[HSE06 on r²SCAN geometries] low-density amorphous InGaZnO4 (5.53 g/cm³), In atom (with a share of the trapped electrons; neighbours O at 2.14, 2.18 and 2.22 Å; nearest metal In at 3.05 Å; 4.12 Å from the defect) at interstitial H (charge -1; as a hydroxyl; nearest metals Ga at 2.4 Å, Ga at 2.5 Å, Zn at 2.5 Å, Zn at 2.7 Å and In at 2.9 Å) (remark: such values missed their lab check, which had only other elements; a learned potential made the glass; metals trap two of the electrons, and in HSE06 such forms are almost never as stable as charge +1; includes a lasting rearrangement of the glass): nuclear quadrupole interaction constant C_Q(¹¹⁵In) = -195 MHz, asymmetry parameter of the nuclear quadrupole interaction = 0.57
[HSE06 on r²SCAN geometries] amorphous In-Ga-Zn oxide (In:Ga:Zn = 10:1:1), In atom (bonded to 5 O; 2.70 Å from the defect) at an O vacancy (charge 0; the missing O was bonded to 4 In; nearest metals In at 1.7 Å, In at 2.3 Å, In at 2.6 Å, In at 2.7 Å and Ga at 3.4 Å) (remark: such values missed their lab check, which had only other elements; a learned potential made the glass; it may ionize in a larger cell): nuclear quadrupole interaction constant C_Q(¹¹⁵In) = 383 MHz